Simulation summary

crystal, system, functional, remark, ε̄ − EV of the second-lowest Y d level in the conduction band [eV], "lower band edge of the next-to-lowest Y d level inside the conduction band, above EV [eV]", "second-lowest Y d CB-level top, E − E_VBM [eV]", percent occupancy of the second-lowest Y d resonant level in the conduction band [%], Y character of the second-lowest Y d resonance in the conduction band [%]
GaAs (F-43m) at 6.25% Y occupancy of the Ga site (1.4×10²¹ Y atoms per cm³), "periodically repeated neutral dopants, lattice constants fixed at the undoped r2SCAN values, no SOC", LAK on r2SCAN geometries, not checked against measurements, 4.42, 3.71, 4.96, 0.0, 33